First-principles data

* tetragonal Cu₁₂GaSi₃ [P4/mmm]: r2SCAN mean atomic volume 12 Å³ per atom
* tetragonal Ag₂MgGeSe₄ [I4̄], Al at the Ge position: the study of a defect (r2SCAN+rVV10, against HSE06's band edges) E_f(defect) at EF = (EV + EC)/2 for the most favorable chemical potentials 0.29 eV
* hexagonal KAs₄O₆(N₃) [P6/mmm]: r2SCAN+rVV10 net spin moment 0.0 μB/atom
* cubic LiMgPdSn [F4̄3m]: r2SCAN theoretical bandgap energy 0.0 eV